Calculated properties

When silicon replacing boron (SiB) in GaBNSb [R3m, rhombohedral] (1 in 7) is calculated with LDA (remark: doubtful: it includes the strain energy of another functional's geometry), the substitution energy E_sub is 1.17 eV.
When RuSi2 [Fm-3m, cubic] is calculated with PBEsol, the density of states within about 0.4 eV of the Fermi energy is 0.628 states/eV per atom and the frequency of the highest optical mode at Γ in the computed cell is 300.1 cm-1.
When hexagonal diplatinum silicide(10-10) surface (11.2 Å film) is calculated with r2SCAN, the surface energy σ is 1.56 J/m2.
We ran r2SCAN on marcasite-type ruthenium diarsenide(010) surface [Pnnm, orthorhombic] (6.2 Å film) and found that its surface energy σ is 1.37 J/m2.